Calculated properties

When orthorhombic Ca4Mn4P3 (Cmcm) is calculated with GGA-PBE, the largest spin moment on one atom is 2.430 μB.

When K5NaS3 (P-62m) is calculated with PBE+D3(BJ), the calculated band gap is 1.45 eV.

When trigonal Cd4Hg2SSe5 (P3m1) is calculated with PET-OMAD-S (machine-learned potential), the elastic constant C44 is 12.32 GPa, the Poisson's ratio (Hill average) is 0.376, the longitudinal speed of sound in a polycrystal is 3.329 km/s, the transverse speed of sound in a polycrystal is 1.484 km/s and the elastic Debye temperature is 164.6 K.

When orthorhombic ordered MoGe0.5Si1.5 (Amm2) (uniaxial strain ∥ [100]: +1.6%, transverse dimensions constant) is calculated with GGA-PBEsol, the density of states within about 0.2 eV of the Fermi level is 0.097 states/eV per atom, the energy relative to the unstrained cell is 4.589 meV/atom and the uniaxial stress, positive in tension is 6.742 GPa.